Simulation summary

[r2SCAN] rhombohedral CaZn(11-20) surface [R-3m], 10.9 Å thick film: surface formation energy = 0.81 J m⁻²
[r2SCAN] rhombohedral TaNb6Co6(10-11) surface [R-3m], 4.2 Å thick film (remark: doubtful): surface formation energy = 2.79 J m⁻²
[TM] Pt [Fm-3m], (111) surface, 9.0 Å film: surface formation energy = 2.08 J m⁻²; vs experiment: Pt (Fm-3m): mean surface energy 2.28 J/m² (polycrystal)
[rev-vdW-DF2] SnSi6C [Cm], (010) surface, 5.5 Å film (remark: doubtful: it includes the strain energy of another functional's geometry): surface formation energy = 1.16 J m⁻²
[vdW-DF2] tetragonal La2AsTe(110) surface [P4/mmm], 12.5 Å thick film (remark: doubtful: it includes the strain energy of another functional's geometry): surface formation energy = 0.45 J m⁻²
[r2SCAN] Mo6Cr7 [R-3m], (10-11) surface, 12.3 Å film: surface formation energy = 3.24 J m⁻²
[BEEF-vdW] monoclinic Bi3Sb2Te2(100) surface [C2/m], 14.4 Å thick film (remark: doubtful: it includes the strain energy of another functional's geometry): surface formation energy = 0.20 J m⁻²
[PBEsol] θ-CuGa2(001) surface, 5.8 Å thick film: surface formation energy = 1.03 J m⁻²